compound & symmetry & case & method & remark & result \\
\hline
TaW3Se6Te2 & P3m1 & P substituting for Se (site 6 of 6), 1 in 18 & MACE-MPA-0 (machine-learned potential) & doubtful: it includes the strain energy of another functional's geometry & substitution energy E$_{sub}$ 1.01 eV \\
V$_2$GaC & P6$_3$/mmc & (11$\bar{2}$0) slab, t$_{film}$ = 7.3 Å & PBEsol & - & E$_{surf}$ 3.00 J/m² \\
cubic Ga4 Mn3 O12 Y1 & Im-3 & - & r2SCAN & not the ground state & highest spin magnetic moment among all atomic sites 3.467 Bohr magnetons; Poisson's ratio from the Hill-averaged bulk and shear moduli 0.288; polycrystalline longitudinal elastic wave velocity v$_l$ 7.782 km s⁻¹; polycrystalline shear wave velocity 4.249 km s⁻¹; Θ$_D$ (elastic) 656.2 K \\
LaYFe$_2$CGe$_2$ & Cm & (010) slab, t$_{film}$ = 8.0 Å & PBEsol & - & computed energy gap 0.00 eV \\
NaSnF2Cl & P21/m & (110) surface, 10.0 Å film & HISS & - & ionization potential (IP) 6.90 eV \\
Ir$_2$Ni & I4/mmm & (101) slab, t$_{film}$ = 10.4 Å & mBEEF & - & near-Fermi-level density of states (DOS, window half-width ≈ 0.2 eV) 1.277 states/eV per atom \\
Sc4Pd2NiZn & R-3m & (11-20) surface, 11.5 Å film & r2SCAN & - & near-Fermi-level density of states (DOS, window half-width ≈ 0.2 eV) 0.754 states/eV per atom \\
NbSe$_2$IBr & P$\bar{1}$ & freestanding sheet, layer count 4 & r2SCAN+rVV10 & doubtful: the result may have an error that comes from the set-up or the analysis & electron band mass 0.85 m₀ \\
Hf2Ni2AlSb & I-42d & - & PET-OMat-S (machine-learned potential) & - & C$_{44}$ 70.86 GPa; Poisson's ratio from the Hill-averaged bulk and shear moduli 0.241; polycrystalline longitudinal elastic wave velocity v$_l$ 4.935 km s⁻¹; polycrystalline shear wave velocity 2.884 km s⁻¹; Θ$_D$ (elastic) 362.8 K \\
WRh$_3$ & P6$_3$/mmc & As substituting for Rh (AsRh), site fraction 1/18 & PBEsol & - & near-Fermi-level density of states (DOS, window half-width ≈ 0.4 eV) 0.769 states/eV per atom \\
Pt$_2$Ga$_2$Al & P$\bar{3}$m1 & Sn substituting for Ga (SnGa), site fraction 1/18 & r2SCAN & - & near-Fermi-level density of states (DOS, window half-width ≈ 0.4 eV) 0.183 states/eV per atom \\
Ti4SnBiN2 & P-6m2 & (11-20) surface, 6.4 Å film & r2SCAN & - & E$_{surf}$ 1.34 J/m² \\
ZnSnAsSb & Cc & Ga substituting for Zn (GaZn), site fraction 1/8 & MACE-MPA-0+D3(BJ) (machine-learned potential) & - & substitution energy E$_{sub}$ -0.07 eV \\
Sc$_2$NbZn & P4/mmm & neutral antisite Sc on the Zn sublattice (ScZn), 32-atom supercell & PBEsol & - & near-Fermi-level density of states (DOS, window half-width ≈ 0.4 eV) 1.038 states/eV per atom \\
Mo2Pd10Cu3Ag & Amm2 & - & HSE06 & doubtful: it includes the strain energy of another functional's geometry & alloy formation enthalpy from the I4/mmm parent compounds MoPd$_5$Ag$_2$ and MoPd$_5$Cu$_2$ 13.41 meV/atom \\
Au2SbTe & R-3m & (11-20) surface, 6.1 Å film & LDA & - & near-Fermi-level density of states (DOS, window half-width ≈ 0.2 eV) 0.408 states/eV per atom \\
ScHfTe4 & P2/m & sheet, 1 layer & r2SCAN+D3(BJ) & - & cleavage energy 0.40 J/m² \\
antimony phosphide & P$\bar{1}$ & freestanding sheet, layer count 4 & HISS+SOC & doubtful & work function 4.62 eV \\
Ba$_5$Mg$_4$In$_4$ & C2/m & (101) slab, t$_{film}$ = 4.7 Å & PET-OMAD-S (machine-learned potential) & - & E$_{surf}$ 0.47 J/m² \\
Fe$_{11}$Si$_5$ & Pm$\bar{3}$m & - & LDA & - & near-Fermi-level density of states (DOS, window half-width ≈ 0.4 eV) 0.826 states/eV per atom; spin polarization ratio near the Fermi energy 31.72 %; highest spin magnetic moment among all atomic sites 2.508 Bohr magnetons \\
Sc$_4$PdNi$_3$ & R$\bar{3}$m & (10$\bar{1}$0) slab, t$_{film}$ = 5.2 Å & r2SCAN & - & E$_{surf}$ 1.53 J/m² \\
indium(III) telluride & R$\bar{3}$c & (10$\bar{1}$1) slab, t$_{film}$ = 9.2 Å & HSE06 & doubtful: it includes the strain energy of another functional's geometry & E$_{surf}$ -0.02 J/m² \\
MgY$_2$Sn$_9$ & P4/mmm & Lu substituting for Y (LuY), site fraction 1/4 & HSE06 & - & substitution energy E$_{sub}$ 0.47 eV \\
YAg$_2$In & - & (110) surface slab, approximately 10 Å thick & PBEsol & - & work function 3.87 eV \\